| crystal | case | method | remark | result |
|---|---|---|---|---|
| silanol-bearing (4.9 single SiOH per nm²) α-cristobalite SiO2(101) given 4.9 HCl per nm² | one impact of a neutral 50 eV Ar atom, normal incidence, aimed 0.1 Å from the highest Si atom, on a line passing 1.42 Å from Cl 2.3 Å above the top and 0.07 Å from H 0.8 Å above the top, slab at 0 K, depth measured below the host's highest atom, negative above it | r2SCAN molecular dynamics | one trajectory, not a mean | E_k(projectile) at t = 0.8 fs 50.00 eV; E_k(projectile) at t = 5 fs 49.89 eV; E_k(projectile) at t = 9.2 fs 49.13 eV; E_k(projectile) at t = 13.4 fs 45.85 eV; E_k(projectile) at t = 17.7 fs 39.30 eV; E_k(projectile) at t = 22.4 fs 36.50 eV |
| F-modified Si(100) (13.5 F nm⁻² added to the bare p(2×2) buckled-dimer reconstruction) | one impact of a neutral 25 eV Xe atom, 0° incidence, line of flight 0.72 Å from F located 1.0 Å above the top and 1.81 Å from Si located 0.2 Å under the top, surface temperature 0 K, at the frame of greatest force on the projectile | r2SCAN molecular dynamics | the total energy wasn't well conserved; one trajectory, not a mean | kinetic energy of the projectile 16.60 eV |